DFT results

Task: estimate the a learned potential, on a structure that the potential relaxed and DFT didn't result for Tl4MgSe3 in I4/mcm.
Answer: volume by a learned potential, on a structure that it relaxed and DFT didn't 26.42 Å³ per atom, formation energy by a learned potential, on a structure that it relaxed and DFT didn't -0.495 eV per atom and energy above rivals by a learned potential, on a structure that it relaxed and DFT didn't 136 meV per atom

Task: estimate the r²SCAN result for the (100) facet of Pt2Ga in Fm-3m.
Answer: surface energy 1.7 J/m2

Task: estimate the r²SCAN result for NaAlO2 in Ia-3d.
Answer: volume 14 Å³/atom

Q: What does r²SCAN give for TaNbMo2C2N2 in Pmm2?
A: The bulk modulus is 351 GPa.

Q: What does r2SCAN, harmonic give for Co2P in Fm-3m?
A: The lowest optical phonon at Γ (negative if imaginary) by r2SCAN is 315 cm⁻¹, the highest phonon at Γ without the LO shift by r2SCAN is 415 cm⁻¹, the lowest phonon among the waves that double the cell (negative if imaginary) by r2SCAN is 182 cm⁻¹, the most imaginary phonon (negative, or 0 if there is none) by r2SCAN is 0 cm⁻¹, the top of the phonon spectrum by r2SCAN is 446 cm⁻¹ and the mean phonon frequency by r2SCAN is 291 cm⁻¹.

Task: estimate the r²SCAN result for NdCrGeO5 in Pbam (remark: 4f moments left out).
Answer: net magnetic moment 0.0 μB/atom

Task: estimate the HSE result for Be2PoTe in I-42d.
Answer: computed band gap 2.4 eV

Task: estimate the r2SCAN+U result for Mg6ZnVO8 in P4/mmm.
Answer: net magnetic moment 0.0 μB/atom

Q: What does GGA-PBEsol give for TiWC2 in P63/mmc?
A: The net magnetic moment is 0.0 μB/atom.

Task: estimate the HSE result for B2OS2 in P-3m1.
Answer: computed band gap 4.2 eV

Task: estimate the r²SCAN result for AlSiS3 in C2/m.
Answer: net magnetic moment 0.0 μB/atom

Q: What does r²SCAN give for the (100) facet of KFeS2 in P21/c?
A: The ionization energy is 4.5 eV.

Task: estimate the r²SCAN result for Gd2W3O12 in Ia-3d.
Answer: lowest optical vibration 17 cm⁻¹

Q: What does r2SCAN+rVV10 give for the (10-1) facet of PrSb3S6 in P21/m?
A: The surface energy is 0.3 J/m2.

Q: What does r2SCAN+rVV10 give for the (11-22) facet of Nd5Bi3 in P63/mcm?
A: The surface energy is 1.0 J/m2.

Task: estimate the r²SCAN result for MoRe3B4 in P-6m2.
Answer: net magnetic moment 0.0 μB/atom

Q: What does Boltzmann equation in PET-MAD, on a structure that the potential relaxed and DFT didn't give for K4CaC3N6 in Im-3m (temperature: 300)?
A: The mean width of the phonons, as a share of their frequency, at 300 K by the Boltzmann equation in a learned potential is 13.10 %.

Task: estimate the HSE result for AlSiTe in R-3m.
Answer: complexity factor of the electrons in HSE06 5.4, electron mass in HSE06, in the lightest direction 0.66 mₑ, electron mass in HSE06, in the heaviest direction 0.68 mₑ, least vertical distance from the electrons' band to the next, near its edge, in HSE06 0.10 eV, assured complexity factor of the electrons in HSE06 5.4 and assured density-of-states mass of the electrons in HSE06 2.07 mₑ

Q: What does HSE give for ZnB2O4 in I-4 (temperature: 300, grain: 20)?
A: The lattice thermal conductivity in its best direction at 300 K by the Boltzmann equation in HSE06 is 29.68 W/(m K), the mean lattice thermal conductivity with one isotope of each element at 300 K by the Boltzmann equation in HSE06 is 30.59 W/(m K), the share of the heat-carrying phonons' scattering that is by four-phonon collisions at 300 K by the Boltzmann equation in HSE06 is 3.9 %, the free path beyond which half of the heat is carried at 300 K by the Boltzmann equation in HSE06 is 235.4 nm, the lattice thermal conductivity along a at 300 K by the Boltzmann equation in HSE06 is 29.09 W/(m K) and the lattice thermal conductivity along b at 300 K by the Boltzmann equation in HSE06 is 29.09 W/(m K).

Task: estimate the r²SCAN result for LiHoMgWN4 in Pc.
Answer: static dielectric constant 11

Q: What does HSE06, on the structure from r2SCAN+U, of the electrons alone, at long wavelengths give for SrGdTiVO6 in P21?
A: The refractive index is 2.246 and the birefringence is 0.019.

Q: What does DD-r2SCANH give for LiNdO2 in P21/c (remark: 4f levels left out)?
A: The computed band gap is 6.1 eV.

Task: estimate the r2SCAN+rVV10 result for Li3SmI6 in C2/m.
Answer: formation energy -1.5 eV/atom

Task: estimate the perturbation theory (r2SCAN) result for Sb2Se3 in P21/m (temperature: 600, bands: hse06, carriers: electrons, doping: 19).
Answer: electronic permittivity, as AMSET was given it 18.5